First-principles data

According to r²SCAN, rhombohedral B3 Ba3 Ga1 O9 (space group R-3) (600 K) has a frequency below which heat is carried (50%) of 51 cm-1 and a frequency below which heat is carried (90%) of 117 cm-1.

According to r2SCAN+rVV10, rhombohedral Ca1 S1 Se1 Sr1 (space group R3m) (600 K) has a frequency below which heat is carried (50%) of 68 cm-1 and a frequency below which heat is carried (90%) of 136 cm-1.

According to r2SCAN+rVV10, orthorhombic Sb1 Se3 V1 (space group Pnma) (600 K) has a frequency below which heat is carried (50%) of 36 cm-1 and a frequency below which heat is carried (90%) of 104 cm-1.

According to r2SCAN+rVV10, rhombohedral As2 Cd1 K4 (space group R-3m) (300 K) has a frequency below which heat is carried (50%) of 31 cm-1 and a frequency below which heat is carried (90%) of 77 cm-1.

According to r²SCAN, rhombohedral Ga2 O6 Sn1 Sr1 (space group R-3) (600 K) has a frequency below which heat is carried (50%) of 61 cm-1 and a frequency below which heat is carried (90%) of 214 cm-1.

At the r²SCAN level, tetragonal aluminium tantalate (space group I41/a) (300 K) shows a frequency below which heat is carried (50%) of 74 cm-1 and a frequency below which heat is carried (90%) of 315 cm-1.

At the r2SCAN+rVV10 level, Bi4In2S9 (space group P-3c1) (at 300 K) shows a frequency below which heat is carried (50%) of 26 cm-1 and a frequency below which heat is carried (90%) of 102 cm-1.

At the r2SCAN+rVV10 level, SnSe2 (space group R-3m) (at 300 K) shows a frequency below which heat is carried (50%) of 53 cm-1 and a frequency below which heat is carried (90%) of 119 cm-1.